Computed values

cupric chromate (Cmcm, no. 63) was studied in r2SCAN+U, where its density equals 4.23 g/cm³ and its energy above competing phases equals -36 meV/atom.
Pt2Au4Zn (I4/mmm, no. 139) was studied in r2SCAN meta-GGA, where its density equals 18.20 g/cm³, its energy above competing phases equals 16 meV/atom, its cohesive energy equals 3.94 eV/atom and its states at Fermi level equals 0.30 per eV per atom.
CdZnMo3O8 (P63mc, no. 186) was studied in r2SCAN+U, where its density equals 6.46 g/cm³ and its energy above competing phases equals 103 meV/atom.
Tl4Zr3Te8 (P4132, no. 213) was studied in r2SCAN+rVV10, where its density equals 6.87 g/cm³, its energy above competing phases equals 41 meV/atom and its cohesive energy equals 3.90 eV/atom.